derived from HSE06, and from the study of self-trapping (r2SCAN, with the carrier's self-interaction removed), with any spin-orbit correction predicts that Cd2Zn4(NH2)3F9 (No. 36) has a calculated separation of the self-trapped hole level from the CBM (any SOC correction included in the gap) of 1.82 eV. derived from HSE06, and from the study of self-trapping (r2SCAN+rVV10, with the carrier's self-interaction removed), with any spin-orbit correction gives (HBr)(HI) (No. 31) a calculated separation of the self-trapped hole level from the CBM (any SOC correction included in the gap) of 3.38 eV. derived from HSE06, and from the study of self-trapping (r2SCAN, with the carrier's self-interaction removed), with any spin-orbit correction predicts that SnNbO4 (No. 8) has a calculated separation of the self-trapped hole level from the CBM (any SOC correction included in the gap) of 0.37 eV. derived from HSE06, and from the study of self-trapping (r2SCAN+rVV10, with the carrier's self-interaction removed), with any spin-orbit correction predicts that NH4C2HO4N6 (No. 14) has a calculated separation of the self-trapped hole level from the CBM (any SOC correction included in the gap) of 2.15 eV. derived from HSE06, and from the study of self-trapping (r2SCAN+rVV10, with the carrier's self-interaction removed), with any spin-orbit correction gives Cs2Ta(O2)ClF4 (Cmc21) a calculated separation of the self-trapped hole level from the CBM (any SOC correction included in the gap) of 2.15 eV. derived from HSE06, and from the study of self-trapping (r2SCAN+rVV10, with the carrier's self-interaction removed), with any spin-orbit correction gives NaHTeOF6 (No. 1) a calculated separation of the self-trapped hole level from the CBM (any SOC correction included in the gap) of 1.44 eV. derived from HSE06, and from the study of self-trapping (r2SCAN, with the carrier's self-interaction removed), with any spin-orbit correction predicts that Mg2S2Cl3 (No. 2) has a calculated separation of the self-trapped hole level from the CBM (any SOC correction included in the gap) of 1.28 eV. derived from HSE06, and from the study of self-trapping (r2SCAN, with the carrier's self-interaction removed), with any spin-orbit correction predicts that Zn7Ge(SH)8Cl8 (No. 1) has a calculated separation of the self-trapped hole level from the CBM (any SOC correction included in the gap) of 2.05 eV. derived from HSE06, and from the study of self-trapping (r2SCAN, with the carrier's self-interaction removed), with any spin-orbit correction predicts that BaCa2(O2)3 (No. 2) has a calculated separation of the self-trapped hole level from the CBM (any SOC correction included in the gap) of 2.18 eV. derived from HSE06, and from the study of self-trapping (r2SCAN+rVV10, with the carrier's self-interaction removed), with any spin-orbit correction gives NaTeOF5 (P1) a calculated separation of the self-trapped hole level from the CBM (any SOC correction included in the gap) of 1.92 eV. derived from HSE06, and from the study of self-trapping (r2SCAN+rVV10, with the carrier's self-interaction removed), with any spin-orbit correction gives LiMgZn12AlGeF32 (No. 1) a calculated separation of the self-trapped hole level from the CBM (any SOC correction included in the gap) of 1.49 eV. derived from HSE06, and from the study of self-trapping (r2SCAN, with the carrier's self-interaction removed), with any spin-orbit correction gives KNaTiO2(O2) (No. 15) a calculated separation of the self-trapped hole level from the CBM (any SOC correction included in the gap) of 1.90 eV.